First-principles data

At the PBEsol level, TiO2 (anatase, 8 f.u.) with 2 of the Ti sites occupied by Er and 1 of the O sites vacant (lowest arrangement found, stress-free, space group P1) (remark: not checked against measurements; the anatase cell is probably only metastable) shows an effective coordination number of Ti of 4.9, a largest displacement of Ti from its ideal site of 1.10 Å and a largest displacement of O from its ideal site of 1.19 Å.